Simulation summary

According to r2SCAN+rVV10, the band of the O-H stretch of weakly hydrogen-bonded OH bonded to Si (mixed with the O-H stretch of OH bonded to Si; one mode per cell) at the reacting site after the step B-O-H* + HfCl4 → B-O-HfCl3* + HCl (earlier: BCl3 binds at O-H and loses Cl as HCl, then H2O replaces the grafted group's Cl with OH, releasing HCl (twice)) on α-cristobalite SiO2(101) with 4.9 single silanols per nm² (1.6 nm² cell) (remark: such values missed their lab check in r2SCAN+rVV10; the product may have lower forms; rough for a hydrogen-bonded group) has a band position with Morse anharmonic correction of 3580 cm⁻¹.